- CsGeI2Br [Pm, #6]: r2SCAN+rVV10 crystal density 4.54 g/cm³, E_hull (compound itself excluded from the hull) 5 meV atom⁻¹, cohesive energy 2.88 eV atom⁻¹
- ZnMgP [P-3m1, #164]: r²SCAN crystal density 3.27 g/cm³, E_hull (compound itself excluded from the hull) 194 meV atom⁻¹, cohesive energy 2.54 eV atom⁻¹
- Al2Th [I41/amd, #141]: r²SCAN crystal density 6.71 g/cm³, E_hull (compound itself excluded from the hull) -58 meV atom⁻¹, cohesive energy 4.88 eV atom⁻¹, density of states at the Fermi energy 0.10 per eV per atom [measured: Al2Th (AlB2 type, P6/mmm): density 6.84 g/cm³ (powder, experimental density)]
- BeCa2As2 [P-6m2, #187]: r2SCAN+rVV10 crystal density 3.59 g/cm³, E_hull (compound itself excluded from the hull) 193 meV atom⁻¹, cohesive energy 3.83 eV atom⁻¹, density of states at the Fermi energy 0.31 per eV per atom
- Ga2CdTe2Cl4 [P2/m, #10]: r2SCAN+rVV10 crystal density 4.24 g/cm³, E_hull (compound itself excluded from the hull) 63 meV atom⁻¹, cohesive energy 2.96 eV atom⁻¹
- Li2HfN2 [P-3m1]: optB86b-vdW crystal density 7.39 g/cm³, E_hull (compound itself excluded from the hull) -165 meV atom⁻¹
- Nb5Sn6Se16 [C2, #5]: r2SCAN+rVV10 crystal density 6.21 g/cm³, E_hull (compound itself excluded from the hull) 8 meV atom⁻¹, cohesive energy 4.39 eV atom⁻¹, density of states at the Fermi energy 0.42 per eV per atom
- Ti2ZnN [P63/mmc]: r²SCAN crystal density 5.59 g/cm³, E_hull (compound itself excluded from the hull) 39 meV atom⁻¹, cohesive energy 5.05 eV atom⁻¹, density of states at the Fermi energy 0.47 per eV per atom
- Hf2PbBaS6 [Pmn21, #31]: r2SCAN+rVV10 crystal density 6.29 g/cm³, E_hull (compound itself excluded from the hull) 29 meV atom⁻¹, cohesive energy 5.45 eV atom⁻¹
- NiFe3Zr2 [R-3m, #166]: r²SCAN crystal density 7.80 g/cm³, E_hull (compound itself excluded from the hull) 50 meV atom⁻¹, cohesive energy 5.22 eV atom⁻¹, density of states at the Fermi energy 0.65 per eV per atom
- LaTe5 [P4/nmm, #129]: r2SCAN+rVV10 crystal density 6.55 g/cm³, E_hull (compound itself excluded from the hull) 57 meV atom⁻¹, cohesive energy 3.57 eV atom⁻¹, density of states at the Fermi energy 0.48 per eV per atom
- AlCsS2 [C2/c, #15]: r²SCAN crystal density 2.97 g/cm³, E_hull (compound itself excluded from the hull) -80 meV atom⁻¹, cohesive energy 4.10 eV atom⁻¹
- La4Si3 [I4/mmm, #139]: r²SCAN crystal density 4.54 g/cm³, E_hull (compound itself excluded from the hull) 257 meV atom⁻¹, cohesive energy 4.75 eV atom⁻¹, density of states at the Fermi energy 0.86 per eV per atom
- Ag3Cs3Sb2 [R-3m, #166]: r2SCAN+rVV10 crystal density 5.54 g/cm³, E_hull (compound itself excluded from the hull) -13 meV atom⁻¹, cohesive energy 2.60 eV atom⁻¹
- HfTe [P4/nmm, #129]: r2SCAN+rVV10 crystal density 10.27 g/cm³, E_hull (compound itself excluded from the hull) 12 meV atom⁻¹, cohesive energy 5.40 eV atom⁻¹, density of states at the Fermi energy 0.56 per eV per atom
- CeCl2F6 [Immm, #71]: r2SCAN+rVV10 crystal density 3.71 g/cm³, E_hull (compound itself excluded from the hull) 123 meV atom⁻¹, cohesive energy 3.71 eV atom⁻¹
- PbAuNa4 [Fmmm, #69]: r²SCAN crystal density 5.26 g/cm³, E_hull (compound itself excluded from the hull) 6 meV atom⁻¹, cohesive energy 2.03 eV atom⁻¹, density of states at the Fermi energy 0.37 per eV per atom
- La4Th [P-3m1]: r²SCAN crystal density 7.21 g/cm³, cohesive energy 4.32 eV atom⁻¹
- rhombohedral Sn2K2O3 [R-3m, #166]: r2SCAN+rVV10 crystal density 4.16 g/cm³, E_hull (compound itself excluded from the hull) 8 meV atom⁻¹, cohesive energy 4.10 eV atom⁻¹ [measured: density 3.98 g/cm³ (rhombohedral)]
- TiVB2 [Amm2]: r²SCAN crystal density 5.14 g/cm³, E_hull (compound itself excluded from the hull) 17 meV atom⁻¹, cohesive energy 6.33 eV atom⁻¹, density of states at the Fermi energy 0.47 per eV per atom
- BiK [P4/mmm, #123]: r2SCAN+rVV10 crystal density 6.23 g/cm³, cohesive energy 2.17 eV atom⁻¹, density of states at the Fermi energy 0.341 per eV per atom
- ZnB2Se4 [I-4, #82]: r2SCAN+rVV10 crystal density 5.18 g/cm³, E_hull (compound itself excluded from the hull) 33 meV atom⁻¹, cohesive energy 3.93 eV atom⁻¹
- PtMg2 [I4/mcm, #140]: PBEsol crystal density 7.25 g/cm³, density of states at the Fermi energy 0.26 per eV per atom
- K2O [P-62m, #189]: r²SCAN crystal density 2.68 g/cm³, E_hull (compound itself excluded from the hull) 44 meV atom⁻¹, cohesive energy 2.64 eV atom⁻¹ [measured: K2O (CaF2 type, Fm-3m): density 2.32 g/cm³; K2O (Fm-3m): cohesive energy 789 kJ/mol (atomization enthalpy from thermochemical formation enthalpies)]
- Ni3Sn-type Rh3Mo: r²SCAN crystal density 12.00 g/cm³, E_hull (compound itself excluded from the hull) -45 meV atom⁻¹, cohesive energy 5.75 eV atom⁻¹, density of states at the Fermi energy 0.84 per eV per atom
- Pd2KSi2 [I4/mmm, #139]: PBE crystal density 5.32 g/cm³, E_hull (compound itself excluded from the hull) 121 meV atom⁻¹, cohesive energy 3.84 eV atom⁻¹, density of states at the Fermi energy 0.44 per eV per atom
- Zr2NH3 [P-3m1, #164]: r²SCAN crystal density 6.37 g/cm³, E_hull (compound itself excluded from the hull) 127 meV atom⁻¹, density of states at the Fermi energy 0.30 per eV per atom
- TlCa2AsTe4 [Cmmm]: r2SCAN+rVV10 crystal density 5.80 g/cm³, cohesive energy 3.48 eV atom⁻¹
- Ta2Ba3RaO9 [P63/m, #176]: r2SCAN+rVV10 crystal density 7.18 g/cm³, E_hull (compound itself excluded from the hull) -6 meV atom⁻¹, cohesive energy 6.64 eV atom⁻¹
- SnMgCa [Pnma, #62]: r²SCAN crystal density 3.76 g/cm³, E_hull (compound itself excluded from the hull) -89 meV atom⁻¹, cohesive energy 3.00 eV atom⁻¹, density of states at the Fermi energy 0.04 per eV per atom
- MgNaCl3 [R3c, #161]: r2SCAN+rVV10 crystal density 2.33 g/cm³, E_hull (compound itself excluded from the hull) 25 meV atom⁻¹, cohesive energy 3.55 eV atom⁻¹
- Ba2PI [R-3m]: r2SCAN+rVV10 crystal density 4.50 g/cm³, E_hull (compound itself excluded from the hull) -84 meV atom⁻¹, cohesive energy 4.07 eV atom⁻¹ [measured: density 4.48 g/cm³ (anti-α-NaFeO2 type)]